Simulation summary

Task: estimate the PBE result for cubic elpasolite Cs2NaYF6.
Answer: CBM effective mass 0.46 m₀

Q: What does GFN1-xTB (tight binding) give for zinc-blende SiC (+1% biaxial strain in the (001) plane) (remark: doubtful: the result may have an error that comes from the set-up or the analysis)?
A: The CBM effective mass is 0.44 m₀.
In experiments on unstrained SiC (cubic, F-43m), the electron mass is 0.345 m_e (average mass at X valley).

Q: What does r²SCAN give for SrMg2Sb2 (P-3m1, no. 164) (on the lattice of CaMg2Sb2)?
A: The CBM effective mass is 0.31 m₀.

Task: estimate the PBE result for BeHgS2 (R3m, no. 160) (+3.6% uniaxial strain along [0001], other dimensions held).
Answer: CBM effective mass 0.13 m₀

Q: What does r2SCAN+D3(BJ) give for LiAg3Br4 (Pm-3m)?
A: The CBM effective mass is 0.23 m₀.

Task: estimate the LDA (VWN) result for BaMg2Sb2 (P-3m1, no. 164) (at 4.5 GPa).
Answer: CBM effective mass 0.31 m₀

Q: What does GLLB-SC give for Li2O (Fm-3m) (at 10 GPa)?
A: The CBM effective mass is 0.56 m₀.

Q: What does r²SCAN give for half-Heusler HfNiSi?
A: The CBM effective mass is 0.67 m₀.

Task: estimate the GLLB-SC result for AlB2N3 (I-4m2) (+1% biaxial strain in the (100) plane).
Answer: CBM effective mass 0.46 m₀

Q: What does PBEsol give for GaBAs2 (R3m, no. 160) (-1.5% uniaxial strain along [0001]) (remark: doubtful: the gap is so narrow that the bands may be inverted)?
A: The CBM effective mass is 0.14 m₀.

Task: estimate the rev-vdW-DF2 result for GaAlN2 (R3m, no. 160) (+0.8% biaxial strain in the (0001) plane).
Answer: CBM effective mass 0.22 m₀

Q: What does PBEsol give for antifluorite Rb2Te?
A: The CBM effective mass is 0.29 m₀.

Task: estimate the SCAN result for KTaO3 (Pm-3m, no. 221) (-2.4% biaxial strain in the (001) plane).
Answer: CBM effective mass 0.41 m₀
Experimentally, unstrained KTaO3 (perovskite, Pm-3m) has an electron mass of 0.8 m_e (density-of-states, Seebeck coefficient).

Q: What does LDA give for NaI (Fm-3m, no. 225) (at 1.5 GPa)?
A: The CBM effective mass is 0.24 m₀.

Task: estimate the r2SCAN+D3(BJ) result for CsK3H4 (Pm-3m, no. 221).
Answer: CBM effective mass 0.53 m₀

Task: estimate the vdW-DF-C09 result for B6P (R-3m) (+1.2% biaxial strain in the (0001) plane).
Answer: CBM effective mass 0.38 m₀

Q: What does WC give for BN (F-43m, no. 216)?
A: The CBM effective mass is 0.38 m₀.

Q: What does r²SCAN give for cubic GaP (at 0.5 GPa)?
A: The CBM effective mass is 0.30 m₀.
When GaP (F-43m) is measured, the electron mass is 0.25 m_e (n-type, cyclotron mass, B along [100], pulsed-field cyclotron resonance).

Task: estimate the SCAN result for c-BAs (-1.5% biaxial strain in the (001) plane).
Answer: CBM effective mass 0.29 m₀

Task: estimate the LDA result for ZB InP.
Answer: CBM effective mass 0.05 m₀
Experimentally, InP (F-43m) has an electron mass of 0.077 m_e (conductivity).

Q: What does PBEsol give for KLiTe (P4/nmm, no. 129) (at 1 GPa)?
A: The CBM effective mass is 0.24 m₀.

Task: estimate the PBEsol result for Al3InSb4 (P-43m).
Answer: CBM effective mass 0.12 m₀

Q: What does LDA give for Al2BP3 (I-4m2, no. 119) (-0.5% uniaxial strain along [100])?
A: The CBM effective mass is 0.33 m₀.

Task: estimate the PBE result for Rb3AgBr4 (Pm-3m, no. 221).
Answer: CBM effective mass 0.34 m₀